We ran r²SCAN on r²SCAN+rVV10 geometries on a free-standing (001) slab of polar orthorhombic (Pca21) HfO2 with 6 cation layers (polar axis c, with 2 × (OH⁻ added on the positive face and H⁺ added on the negative face) per 26 Å² cell, faces named by its polarization as cut) (remark: not checked against measurements; the film left that phase as it relaxed, and what it became depends on the search) and found that its excess energy per surface area (mean of both faces, relative to the crystal and free H2O at 0 K) is 0.291 J/m² and its energy relative to the bulk monoclinic (P21/c) phase and free H2O at 0 K is 141.0 meV per cation.
We ran PBEsol on r²SCAN+rVV10 geometries on a free-standing (001) film of 12 cation layers cut from polar orthorhombic (Pca21) ZrO2 (polar axis c, bare, faces named by its polarization as cut) (remark: not checked against measurements; the film left that phase as it relaxed, and what it became depends on the search) and found that its excess energy per surface area (mean of both faces, relative to the crystal) is 1.481 J/m², its energy relative to the bulk monoclinic (P21/c) phase is 257.9 meV per cation and its vacuum level at the polarization's positive face minus that at its negative face is -0.01 eV.